r2SCAN meta-GGA predicts that the (103) surface of GdCo2Si2 (No. 139) (top layer Co, then Si) has a surface relaxation Δz of the outer Co atoms (relative to the slab center, outward positive) of -0.18 Å.
r²SCAN+rVV10 predicts that the (110) surface of rock salt DySb (top layer DySb, then DySb) has a surface relaxation Δz of the outer Dy atoms (relative to the slab center, outward positive) of -0.21 Å and a surface relaxation Δz of the outer Sb atoms (relative to the slab center, outward positive) of 0.17 Å.